Simulation summary

| Compound | Space group | Case | Method | Remark | Result |
|---|---|---|---|---|---|
| CuAl₂ | I4/mcm, no. 140 | Sb replacing Al | RPBE on r2SCAN geometries | not checked against measurements | Sb impurity formation energy, referenced to bulk Sb and bulk Al 0.71 eV |
| Mo₂C | Pbcn, no. 60 | Zn replacing C, chemical potentials bounded by the elemental phases or spontaneous vacancy formation, competing compounds not considered | PBEsol on r2SCAN geometries | not checked against measurements | dissolution energy of Zn from bulk Zn (Mo-rich) 4.37 eV; dissolution energy of Zn from bulk Zn (C-rich) 4.98 eV |